Computed values

LDA gives TlPbSb (space group P-6m2) a volume of 28.1 Å³ per atom. r²SCAN+rVV10 predicts that Tl4Br3Cl (space group P4/mmm) has a volume of 29.9 Å³ per atom. PBEsol gives tetragonal RuCuBe₂ (space group P4/mmm, tetragonal) a volume of 10.1 Å³ per atom. r2SCAN predicts that rhombohedral HfNb₄SnC₄ (space group R-3m, rhombohedral) has a volume of 13.4 Å³ per atom. HSE06 predicts that K2NaSb (space group Cmcm) has a volume of 39.6 Å³ per atom. r²SCAN+rVV10 gives cubic Ag₃NbTe₄ (space group P-43m, cubic) a volume of 31.9 Å³ per atom. r2SCAN gives triclinic VB₃O₇ (space group P1, triclinic) a volume of 12.2 Å³ per atom. r²SCAN+rVV10 predicts that hexagonal PbPrCl₅ (space group P-6m2, hexagonal) has a volume of 26.5 Å³ per atom.